When O migration by the interstitial mechanism in Ti5Si3 [P63/mcm] (at the highest saddle for diffusion along [001], O next to 3 Ti) is calculated with r²SCAN, the shortest O-Ti distance is 1.92 Å, the distance of O from the nearest ideal Ti site is 1.86 Å and the length of O's hop is 2.56 Å.